Compound; Symmetry; Theory; Result
Y6TiF22; P-1; r2SCAN+rVV10; E_coh per atom 6.10 eV per atom
CrV2CN2; P3m1; DFT (r2SCAN); "modulus of elasticity in shear 262 GPa; elastic modulus 631 GPa"
Co2VO4; Cm; r2SCAN+U; "density 5.23 g/cm3; energy relative to the most stable decomposition products 54 meV/atom"
SnV3O8; P1, #1; r2SCAN+U; "largest atom-resolved magnetic moment 0.85 Bohr magnetons; saturation magnetization 0.28 T; energy by which FM order is favored over the best competing order 5 meV per magnetic atom"
CoNi2P; P4/nmm, #129; r2SCAN+rVV10; "density 7.84 g/cm3; energy relative to the most stable decomposition products 209 meV/atom; E_coh per atom 4.80 eV per atom; DOS at E_F 0.45 per eV per atom"
dihafnium silicide(111) surface; Pnma, #62; DFT (r2SCAN); γ_surf 2.1 J/m2
Pb7C2; R-3m, #166; DFT (r2SCAN); volume per atom 26 Å^3/atom
BeB2C2; P-3m1, #164; hybrid DFT (HSE06); calculated smallest valence-to-conduction band separation at the same k-point 2.59 eV